Q: What does r²SCAN give for the (001) surface of Sn-containing Si at +1% strain and a relative H chemical potential of −0.38 eV?
A: The γ_surf is 0.709 J/m², the distance to the nearest phase transition is 0.20 eV and the energy change on segregation is -0.146 eV.